Calculated properties

We ran LDA on SbNO [I2₁2₁2₁] (remark: doubtful: it relaxed to a cell whose proportions differ from the given one's by over 8%) and found that its electron effective mass is 0.39 m₀.

We ran r²SCAN on Cs₂N₃Br [P4/mbm] and found that its electron effective mass is 0.71 m₀.

We ran HSE06 on trirutile magnesium tantalate (-3% biaxial strain in the (001) plane) and found that its electron effective mass is 1.30 m₀.

We ran PBEsol on Zn₂AlNO₂ [Cmc2₁] and found that its electron effective mass is 0.25 m₀.

When rocksalt calcium oxide (-3.6% biaxial strain in the (110) plane, other dimensions held) is calculated with HSE12, the electron effective mass is 0.52 m₀. As measured, unstrained CaO (phase not stated) has an electron mass of 0.5 m_e (700 K, Hall mobility).

We ran r²SCAN on MgLi2SnS4 [P-42m] (remark: doubtful) and found that its electron effective mass is 0.32 m₀.

We ran PBEsol on Ga₂Al₄P₃As₃ [Pm] (-1.5% biaxial strain in the (001) plane) and found that its electron effective mass is 0.32 m₀.

We ran PBEsol on Na4In4As3P [P1] (remark: doubtful: the gap is so narrow that the bands may be inverted) and found that its electron effective mass is 0.09 m₀.